First-principles data

crystal  space group  system  theory  result
Sc2CuInO5  P3m1  -  DFT-r2SCAN  formation energy -2.47 eV atom⁻¹
GdAgOSe  P4/nmm  on the lattice of LaAgOSe  DFT-PBEsol  nearest-neighbor distance averaged over all atoms 2.538 angstrom; average nearest-neighbor distance at the 4-coordinate Gd site 2.309 angstrom
SrGeF  R-3m, rhombohedral  sheared by +2.25% between the [1-100] and [11-20] axes  PBEsol+D3  electron effective mass 0.08 mₑ
ScHfTaO6  P-31c, trigonal  -  DFT (LDA)  calculated electronic band gap 3.41 eV
Pd8Li  I4/mmm, tetragonal  -  DFT-PBEsol  cell volume per atom 14.3 Å³ per atom
C2Cl2FNS  P2_12_12_1, orthorhombic  (001) in-plane biaxial strain of +1.2%  rVV10  electron effective mass 2.70 mₑ
Li4CuBr5  R3m, rhombohedral  under uniaxial strain of +2% in the [11-20] direction  DFT-PBEsol  orientationally averaged effective hole mass (harmonic average) 1.098 mₑ; strain energy 0.599 meV/atom; σ (uniaxial, tension positive) 0.423 GPa
SrCdH4F8  F222, orthorhombic  -  DFT-PBEsol  formation energy -2.28 eV atom⁻¹